DFT results

Formula  Symmetry  Case  Functional  Bond distance r_Ti–N (bond with the largest elongation, ε_tensile = 12.5%) [Å]  Bond distance r_Ti–N (bond with the largest elongation, ε_tensile = 15%) [Å]  Bond distance r_Ti–N (bond with the largest elongation, ε_tensile = 17.5%) [Å]
TiN  Fm-3m  ordered alloy with Ta on 1 of 8 Ti sites, neutral Ti7TaN8 cell of symmetry Fm-3m, in tension along [100], other stresses relaxed  r2SCAN  2.457  2.532  2.617